{"formula": "Fe9NbTa2", "sg": "R-3m", "case": "neutral Nb antisite on the Fe site (site 2 of 3), relative to the pure elements, supercell of 36 atoms", "xc": "r2SCAN", "formation enthalpy [eV]": 0.85}
{"formula": "ordered Hf0.5Zr0.5Ge", "sg": "Pmc21", "xc": "PBEsol", "Debye temperature (elastic) [K]": 359.1}
{"formula": "Ga4CuPd3Y2", "sg": "P-4m2", "case": "neutral Pd vacancy (5-fold site), simulation box of 30 atoms", "xc": "r2SCAN", "average outward breathing displacement of the defect's nearest neighbours [Å]": -0.171, "maximum change in position of a host atom [Å]": 0.197}
{"formula": "Ir2Pt", "sg": "P-3m1", "case": "Ni substituting for Pt, 1 in 9", "xc": "vdW-DF2", "DOS within ~0.4 eV of EF [states/eV per atom]": 1.198}
{"formula": "Al6FeGe2(10-10)", "sg": "P-62m", "case": "slab thickness = 5.8 Å", "xc": "PET-OMat-S (machine-learned potential)", "surface energy γ [J/m^2]": 0.63}
{"formula": "PuLaBr6", "sg": "P-3", "xc": "PBEsol", "E_f [eV per atom]": -1.96}
{"formula": "Zn2CdSTe2", "sg": "I-4m2", "case": "neutral native Zn interstitial, simulation box of 30 atoms", "xc": "r2SCAN", "maximum change in position of a host atom [Å]": 1.919}
{"formula": "Cd2ZnSe3", "case": "(110) film, about 8 Å thick ({21-30} on the underlying hexagonal axes), with S for the outermost Se", "xc": "HSE06", "electron affinity [eV]": 3.76}
{"formula": "GeAs2Te4", "sg": "R-3m", "xc": "r2SCAN+rVV10", "calculated widest gap in the density of states around EF [eV]": 0.334, "calculated gap between the highest occupied and lowest unoccupied levels [eV]": 0.334}
{"formula": "Al4ReNb11", "sg": "Cc", "case": "far configuration", "xc": "SOGGA11", "DOS within ~0.4 eV of EF [states/eV per atom]": 1.111}
{"formula": "Mg3Y2", "sg": "P4/mmm", "case": "(110) surface, 10.5 Å film", "xc": "HSEsol", "calculated band gap Eg [eV]": 0.00}
{"formula": "α-cristobalite germanium(IV) oxide(101)", "case": "slab thickness = 12.3 Å", "xc": "LDA", "surface energy γ [J/m^2]": 0.79}